First-principles data

Formula & Case & Method & Remark & Result \\
\hline
elementary step CH3CH2CH2N(CH3)CH3* + * → CH3CHCH2N(CH3)CH3* + H* on θ-CuAl2(001) with Al termination & - & rev-vdW-DF2 & - & dTS(C-H), breaking bond 1.56 Å; TS imaginary mode frequency with a frozen slab (absolute value) 1137 1/cm; transition-state net Bader charge of the adsorbate -1.06 e; zero-point vibrational energy correction to the forward reaction barrier -0.19 eV \\
gas-phase dissociative ionization e⁻ + ZnCl2(thf) → ZnCl2⁺ + THF + 2 e⁻ & thf: tetrahydrofuran & B2GP-PLYP-D3(BJ)//ωB97X-D3(BJ) & not checked against measurements & thermochemical threshold at 0 K 12.54 eV \\
reaction CpH* → (Cp)* + H* on Si-terminated IrSi(011) (axes b < a < c) & - & r2SCAN+rVV10//rev-vdW-DF2 & the same calculation in rev-vdW-DF2 missed its lab check & activation energy from the adsorbed reactant 1.04 eV; apparent activation energy relative to the gas-phase reactant -1.23 eV \\
transition state for O diffusion into Si-terminated Mo3Si(110) & the most weakly bound atom of an adsorbed layer of 4.4 O atoms/nm² (3 per cell), with the others left on the surface, between its most stable site up to 2.15 Å deep and that 2.15 to 4.3 Å deep & rev-vdW-DF2 & - & vibrational wavenumber of O in the frozen host (lower of two modes normal to the path) 564 1/cm; higher of the two O vibrational frequencies perpendicular to the path (host atoms fixed) 670 1/cm \\